DFT results

1. PdNiSn4 (P21/c): r2SCAN+rVV10 density of states within about 0.4 eV of the Fermi level 0.347 states/eV per atom
2. (101̄0) BaIrGa₂ surface (P6₃/mmc, no. 194), 3.7 Å film: SG4 density of states within about 0.2 eV of the Fermi level 0.744 states/eV per atom
3. magnesium orthovanadate (R3̄m, no. 166): PET-OMAD-S+D3(BJ) (machine-learned potential) volume 10.7 Å³ per atom
4. AlGeS₃ (P3̄1m, no. 162): M06-SX onset of strong absorption (10 per μm) 3.820 eV, reflectance at 589 nm 19.95 %, refractive index at 589 nm 2.615, extinction coefficient at 589 nm 0.000, refractive index at 193 nm 2.956, extinction coefficient at 193 nm 1.399
5. CuHgF₅ (P1̄, no. 2), In dopant on a Hg site, 1 in 4: HSE06 (remark: doubtful) calculated widest gap near the Fermi level 1.924 eV
6. Ge5S6 (C2/m): mBEEF density of states within about 0.4 eV of the Fermi level 0.319 states/eV per atom
7. V₃Ni (Pm3̄n, no. 223): TPSS calculated band gap 0.00 eV; vs experiment: band gap 0 eV (A15, a metal, no gap)
8. ZrCuAl2 (C2/m), neutral Zr vacancy (20-fold site), 36-atom cell, from the pure elements: r2SCAN formation energy 3.30 eV
9. (101̄0) β2-Na₂ThF₆ surface, 10.4 Å film: PBEsol ionization energy 7.91 eV
10. (010) FeNi₅ surface (Cmmm, no. 65), 15.6 Å film: LDA (remark: doubtful) spin polarisation near the Fermi level -70.95 %
11. YSc₄In₃N₈ (P2/m, no. 10), Ca dopant on a Sc site (site 2 of 2), 1 in 12: r2SCAN substitution energy 3.12 eV
12. BaLa₂Mn₂O₇ (I4/mmm, no. 139): r2SCAN density of states within about 0.4 eV of the Fermi level 0.087 states/eV per atom, spin polarisation near the Fermi level 99.86 %, largest spin moment on one atom 3.552 μB
13. Sr₂PdAg₃Sb₄ (P4̄m2, no. 115), Ni dopant on an Ag site (5-fold site), 6.67% Ni: HSE12 density of states within about 0.4 eV of the Fermi level 0.301 states/eV per atom
14. Fe2Si8As3P5 (P1): PBEsol onset of strong absorption (10 per μm) 1.729 eV, reflectance at 589 nm 48.82 %, refractive index at 589 nm 5.367, extinction coefficient at 589 nm 1.188, refractive index at 193 nm 1.243, extinction coefficient at 193 nm 3.011
15. Gd2Si2O7 (C2/m), neutral Gd vacancy, 33-atom cell: PBEsol net spin moment of the cell 32 μB, largest spin moment on one atom 6.817 μB
16. Nb₃Se₂, neutral missing Se atom in a sheet, 45-atom cell, Nb-rich: SevenNet-l3i5 (machine-learned potential) formation energy 1.31 eV
17. Y5ZrN6 (C2/m): r2SCAN density of states within about 0.4 eV of the Fermi level 0.128 states/eV per atom
18. YScAgCu (P4mm), (110) surface, 9.5 Å film: vdW-DF-cx density of states within about 0.2 eV of the Fermi level 0.865 states/eV per atom
19. Hf2TaMoSi2 (Pmn21): PBEsol formation energy -0.78 eV per atom
20. (001) Sr₂P surface (Fd3̄m, no. 227), 12.5 Å film: optB88-vdW (remark: doubtful: it includes the strain energy of another functional's geometry) surface energy 0.51 J/m²
21. (112̄0) Na₂Li₂SrP₂ surface (R3̄m, no. 166), 6.6 Å film: HSE12s ionization energy 3.79 eV
22. (010) HfNbNiSi₂ surface (C2/m, no. 12), 5.7 Å film: r2SCAN surface energy 2.55 J/m²
23. (100) ordered InP₀.₅Sb₀.₅ surface (C2, no. 5), 4.4 Å film: HSE06 calculated smallest direct gap 2.123 eV
24. BaAlGa₃O₇ (P6₃, no. 173): HSE06 density 5.410 g/cm³, mean distance to the nearest neighbour 1.940 Å, lattice constant a 5.022 Å, lattice constant c 13.65 Å, mean distance from Ga to its 4 nearest neighbours 1.889 Å, mean distance from Al to its 4 nearest neighbours 1.909 Å
25. Tl₂HSI (P4mm, no. 99), As dopant on a S site, 1 in 6: WC (remark: doubtful: the moment doesn't fit the electron count, so bands are partly filled on this k-mesh) net spin moment of the cell 0.598 μB, largest spin moment on one atom 0.028 μB
26. Au₂AgZn (P4/mmm, no. 123), neutral Ag-on-Au antisite defect, 32-atom cell: r2SCAN mean outward shift of the defect site's first shell of neighbours -0.004 Å, largest shift of a host atom 0.056 Å
27. Hf2TiSnZn2N2 (Amm2): PET-OMAD-S (machine-learned potential) volume 14.5 Å³ per atom
28. NpAl4 (Imma): PBEsol (remark: not the ground state) volume 18.2 Å³ per atom
29. Pb2SeBr2 (R-3m): rev-vdW-DF2 (remark: doubtful: it relaxed to a cell whose proportions differ from the given one's by over 8%) volume 32.9 Å³ per atom
30. (010) ordered YSc₀.₅Ga₀.₅N₂ surface (C2/m, no. 12), 4.9 Å film: HISS+SOC (remark: doubtful: the run may have ended in a false, metastable or unconverged electronic or spin state) work function 3.85 eV
31. γ-dinickel orthosilicate, Li dopant on a Ni site, 1 in 8: PBEsol substitution energy -2.76 eV
32. SrLaCoH₆ (F4̄3m, no. 216): HISS magnetic moment 0.22 μB per atom